{"compound": "WNbTaHfC4", "space_group": "#8", "method": "GGA-PBEsol", "longitudinal acoustic velocity (polycrystalline average) [km/s]": 6.948, "speed of sound (shear waves, polycrystal) [km/s]": 4.154, "elastic-constant Debye temperature T_D [K]": 615.0}
{"compound": "NaBrF2", "space_group": "P63/mmc", "system": "Cl substituting for Br, 1 in 8", "method": "HSE06", "calculated largest eigenvalue gap in the neighborhood of the Fermi level [eV]": 3.144, "calculated ε(lowest unoccupied) − ε(highest occupied) [eV]": 3.144}